atomic chlorine on the bare Au(111) surface, coverage of 0.86 nm⁻² by vdW-DF2 (remark: the real surface's reconstruction is left out) -> shortest bond from adsorbate Cl to surface Au 2.73 Å